First-principles data

Calculations on an O atom (bonded to 1 In, 2 Ga and 1 Zn; 3.37 Å from the defect) at interstitial H (charge -1; as a hydroxyl; nearest metals Zn at 2.4 Å, In at 2.6 Å, In at 2.6 Å, Zn at 2.8 Å and In at 3.2 Å) in amorphous InGaZnO4 with LAK on r2SCAN geometries (remark: such values missed their lab check; a learned potential made the glass; it may ionize in a larger cell; metals trap two of the electrons, and in HSE06 such forms are almost never as stable as charge +1; includes a lasting rearrangement of the glass) yield an oxygen-17 quadrupolar coupling C_Q of 3.61 MHz.
With HSE06 on r2SCAN+rVV10 geometries, we obtain for polar orthorhombic (Pca21) Hf0.5Zr0.5O2 with Sc on 6.25% of the cation sites and compensating vacancies on 1.56% of the O sites ((001) film at -2% biaxial strain, one quasi-random Hf15Zr15Sc2O63 cell, lowest unconstrained path found for polarization reversal in 32 formula units) a theoretical band-gap energy (at the transition state) of 5.23 eV.
Calculations on a zirconium–oxygen defect pair (Zr_Si–O_i) in alpha-quartz SiO2 (P3_221) (charge 0, C1 symmetry, atom: the defect's O, with 1 O and 1 Zr as neighbours) with HSE06 at r2SCAN's lattice yield an Einstein wavenumber ν̃_E in the stiffest direction with the remaining atoms held fixed of 692 cm-1.
Calculations on CHNH2* → CNH2* + H* on Si-terminated HfSi(210) (b < c < a) with r2SCAN+rVV10//rev-vdW-DF2 (remark: the same calculation in rev-vdW-DF2 missed its lab check) yield an activation energy from the adsorbed reactant of 1.20 eV.
Calculations on Si-terminated IrSi(011) slab (axes b < a < c) carrying adsorbed CHCCHCHCHC with RPBE//rev-vdW-DF2 (remark: the same calculation in rev-vdW-DF2 missed its lab check) yield a formation energy referenced to gas-phase CH4 and H2 of 9.42 eV.
With transition-state theory on HSE06-D3(BJ)//r2SCAN+rVV10, we obtain for the reaction N-[C3H7Cl2Si]* + MoO2Cl2 → N-MoOCl2(O[C3H7Cl2Si])* at a full inhibitor layer of trichloro(propyl)silane (bound by Si(nPr)Cl3 + H* → SiC3H7Cl2* + HCl; 2.6 per nm²), less one molecule per cell, on amorphous Si3N4 with 4.3 NH2 and 4.3 NH per 100 Å² of surface (1.16 nm² cell, gas at 10 Pa) (remark: not checked against measurements; an unconfirmed saddle; its edge-sharing tetrahedra may be unusually reactive; one patch of a glass that a learned potential made; the product can fall back, so it assumes a further step that takes 1 s; the slab has a lower form; with estimated vibrations) a log10 of the site-normalized net reaction rate in s⁻¹ at 250 °C, with competing channels neglected of -13.5, a log10 of the site-normalized net reaction rate in s⁻¹ at 400 °C, with competing channels neglected of -10.6 and a log10 of the site-normalized net reaction rate in s⁻¹ at 550 °C, with competing channels neglected of -10.4.
Calculations on the gas-phase formation of H⁻ and CF3S from the loosely held adduct CF3SH⁻ (parent molecule: trifluoromethanethiol) with ωB97M-V//ωB97X-D3(BJ) (remark: not checked against measurements) yield a dissociation energy D_0 of 3.85 eV.
With r2SCAN ΔSCF, we obtain for a boron–oxygen defect pair (BAl–ON) in AlN (charge -1, atom: O with 3 Al at 1.81 to 1.83 Å, part of the defect) (remark: such values missed their lab check) an O 1s core-level shift with respect to O_N in the +1 charge state of -2.14 eV, an initial-state contribution to the O 1s core-level shift relative to substitutional O on the N site in charge state +1 of -2.42 eV and an O 1s XPS shift due to final-state effects (referenced to oxygen substituting for nitrogen in the +1 charge state) of 0.28 eV.
Calculations on gaseous SnHCl2 (name: dichlorohydridotin) with binary-encounter-Bethe (BEB) theory on Hartree-Fock orbitals with an ωB97M-V threshold (remark: not checked against measurements) yield a total EI cross section (70 eV) of 10.4 Å², a total EI cross section (100 eV) of 9.75 Å², a total EI cross section (200 eV) of 7.34 Å², a total EI cross section (500 eV) of 4.12 Å² and a total EI cross section (1000 eV) of 2.45 Å².
With ωB97M-V/C-PCM//B3LYP-D4, we obtain for attack by H3PO4(aq) on the SiON model cluster Si(OSiH3)2(NH2)-OSiH3 with rupture of the Si–O bond (3 further explicit waters, etchant at 1 mol/L, an alternative to the lowest path found, associative path) (remark: this method missed its lab check) a Gibbs free energy barrier at 25 °C (largest rise from the reactants or any preceding minimum) of 62.4 kJ mol⁻¹.
Calculations on a Ta atom (bonded to 6 C at 2.20 to 2.27 Å; 4.4 Å into the electrode from the electrode's outer plane) in a stack of m-HfO2(001) between two TaC(001) contacts with PBEsol ΔSCF on r2SCAN geometries (remark: atoms' shifts narrowly missed their lab check; one small model of the interface) yield a ΔEB(Ta 4f) relative to TaF5 vapor (solid referred to the Fermi level, vapor to the vacuum level) of -11.61 eV, a Ta 4f CLS vs. mean BE inside the electrode of -0.01 eV, an initial-state (IS) term of the Ta 4f core-level shift (CLS) with the mean line inside the electrode set to zero of -0.01 eV and a Ta 4f final-state shift (screening part only) relative to the electrode-interior mean of 0.00 eV.
Calculations on NH adlayer on Si-terminated CoSi2(111) (1.12 nm² cell) with r2SCAN+rVV10//rev-vdW-DF2 (remark: not checked against measurements) yield a mean formation energy per adsorbate at 0.9 per nm², against NH3(g) and H2(g) of 0.42 eV.